Compound & Symmetry & Theory & Remark & Result \\
\hline
Zr$_{2}$Ni$_{2}$In & Cmmm & r²SCAN & - & Fermi-level density of states 0.63 per eV per atom \\
Au$_{4}$ZnSn & P2/m & r²SCAN & - & Fermi-level density of states 0.28 per eV per atom \\
La$_{2}$Ag$_{3}$Au & Pmm2 & r²SCAN & - & plasma energy ħω_p 4.22 eV; square root of the mean-square Fermi velocity 4.72 ×10⁵ m/s; electrical resistivity times electron MFP 14.3 ×10⁻¹⁶ Ω m²; minimum plasma energy ħω_p 3.70 eV; Drude plasma energy (maximum over directions) 4.50 eV; resistivity scaling figure of merit ρλ for the best axis 12.1 ×10⁻¹⁶ Ω m² \\
Zr$_{2}$Zn$_{2}$C & R-3m & r²SCAN & - & distance between the nearest zirconium and carbon atoms 2.30 angstrom; first-neighbor distance r(Zn–Zn) 2.58 angstrom \\
C$_{4}$H$_{10}$N$_{16}$O$_{8}$ & P-1 & r2SCAN+rVV10 & - & single-crystal elastic constant C44 8.3 GPa; single-crystal elastic constant C55 9.7 GPa; single-crystal elastic constant C66 2.7 GPa; single-crystal elastic constant C14 2.2 GPa; single-crystal elastic constant C15 1.2 GPa; single-crystal elastic constant C16 -2.0 GPa \\
tetragonal PrCu4Al8 & I4/mmm & r²SCAN & - & mean Bader atomic volume of praseodymium 20.1 Å^3; mean Bader atomic volume of copper 18.1 Å^3; mean Bader atomic volume of aluminum 13.3 Å^3 \\
La$_{2}$CuSn & P2$_{1}$/m & r²SCAN & - & single-crystal elastic constant C46 -3.3 GPa \\
FePt$_{3}$Sb$_{8}$ & P2/m & r²SCAN & - & magnitude of the Fe spin magnetic moment with spin-orbit coupling 1.64 μ_B \\
CaAu$_{2}$Si & Cmcm & r²SCAN & - & volume-normalised absorption cross-section of a small spherical particle in water over 400–700 nm 26 μm²/μm³; volume-normalised absorption cross-section of a small spherical particle in water over 700–1350 nm 7.2 μm²/μm³ \\
Ba$_{3}$PaF$_{10}$ & Cmcm & r²SCAN & - & mean Bader atomic volume of barium 23.9 Å^3; mean Bader atomic volume of protactinium 16.0 Å^3; mean Bader atomic volume of fluorine 14.8 Å^3 \\
Ta$_{5}$Mo$_{4}$Rh & P4/mmm & r²SCAN & - & single-crystal elastic constant C11 391 GPa; single-crystal elastic constant C12 187 GPa; single-crystal elastic constant C13 157 GPa; single-crystal elastic constant C33 410 GPa; single-crystal elastic constant C44 62.0 GPa; single-crystal elastic constant C66 70.8 GPa \\
Hf$_{2}$CuAs$_{4}$ & P-4m2 & r²SCAN & metallic, and in good metals electrons carry most of the heat & electronic contribution to the thermal conductivity at 300 K (Wiedemann–Franz law) 50 W/m·K; ratio of bulk to shear moduli (K/G) 1.96; longitudinal sound velocity 4.57 km s⁻¹; shear sound velocity 2.52 km s⁻¹; Debye velocity 2.80 km s⁻¹; Debye temperature 317 K; minimum lattice thermal conductivity 0.77 W/m·K \\